Computed values

Sc2SeTe in R3m was studied in r²SCAN, where its basal-plane ρλ equals 22.88 10⁻¹⁶ Ω m² and its (ρλ)_c equals 35.71 10⁻¹⁶ Ω m².
yttrium mononitride in P63/mmc ([1-100], [11-20] shear strain component = +4.5%) was studied in LDA, where its strain energy Es equals 1.886 meV atom⁻¹ and its shear stress σs equals 0.822 GPa.
HfTaMo4 in Cmmm was studied in r2SCAN+SOC, where its E_f equals -0.15 eV per atom.
Within SCAN+rVV10, MgAg2SiS4 in I-42m is found to have a CBM effective mass of 0.25 m₀.